crystal  case  functional  remark  molecular adsorption energy (negative if bound) [eV]
bare W(110)  MoF6 adsorbed on a full inhibitor layer of butanethiol (bound by BuSH → C4H9* + S* + ½ H2; 2.7 per nm²), 1.48 nm² cell  r2SCAN+rVV10  not checked against measurements; the inhibitors move aside, over an unknown barrier  -2.29
chlorine-functionalized SiO2(101) in the α-cristobalite phase with 4.9 Cl per nm²  (dimethylamino)trimethylsilane adsorbed, 1.63 nm² of surface per supercell  ωB97M-V//r2SCAN+rVV10  not checked against measurements  -0.46
amorphous Si3N4 surface with 4.3 NH2 nm⁻² and 4.3 NH nm⁻²  MoCl5 adsorbed on a full inhibitor layer of acetylacetone (enol) (bound by Hacac + NH2* → C5H7O2* + NH3; 3.4 per nm²), 1.16 nm² of surface per supercell  r2SCAN+rVV10  not checked against measurements; one patch of a glass that a learned potential made; the slab has a lower form  -1.50
clean Ru(0001)  bis(ethylcyclopentadienyl)ruthenium adsorbed on a full inhibitor layer of butanethiol (bound by BuSH → C4H9S* + ½ H2; 5.7 per nm²), less one molecule per cell,, 1.57 nm² of surface per supercell  r2SCAN+rVV10  not checked against measurements  -0.68
amorphous Al2O3 with 7.2 OH per nm²  (2,4-dimethylpentadienyl)(ethylcyclopentadienyl)ruthenium adsorbed, 1.11 nm² cell  r2SCAN+rVV10  not checked against measurements; one patch of a glass that a learned potential made; the slab has a lower form  -1.25
pristine TiN(100)  tetrakis(dimethylamido)hafnium adsorbed on a full inhibitor layer of acetic acid (bound by AcOH → C2H3O2* + ½ H2; 5.6 per nm²), 1.78 nm² of surface per supercell  rev-vdW-DF2//r2SCAN+rVV10  not checked against measurements; its electronic state is in doubt  -0.42
bare Cu(111)  tetrakis(dimethylamido)hafnium adsorbed on a full inhibitor layer of ethanol (bound by EtOH → C2H5O* + ½ H2; 4.7 per nm²), less one molecule per cell,, 1.48 nm² cell  optB88-vdW//r2SCAN+rVV10  not checked against measurements; the inhibitors move aside, over an unknown barrier  -1.00